Cs2Te2O5 (Amm2) by r2SCAN => theoretical band gap 2.28 eV
Zr3Si2 (P4/mbm) by r2SCAN => net moment 0.00 μB/atom
NH4BI4 (I41/a) by r2SCAN => energy of formation -0.30 eV/atom
gallium phosphate (C2221) by r2SCAN, of the electrons alone, at long wavelengths => refractive index 1.567, birefringence 0.008; vs measured: GaPO4 (cristobalite type): refractive index 1.56 (at 589 nm)